In0.5Ga0.5As(110) surface without adsorbates, recoil ejection of Ga from the surface, Ga recoil of 7.027 eV, one trajectory, polar 25° from the outward normal, azimuth random among open directions, Ga 0.84 Å below the topmost atom with 3 bonds to surface As atoms, 1.46 nm² cell, 0 K by r2SCAN molecular dynamics -> restoring force F acting on the recoiling Ga atom at 119.77 fs 0.84 eV/Å, restoring force F acting on the recoiling Ga atom at 145.83 fs 0.72 eV/Å, restoring force F acting on the recoiling Ga atom at 173.98 fs 0.42 eV/Å, restoring force F acting on the recoiling Ga atom at 207.86 fs 0.27 eV/Å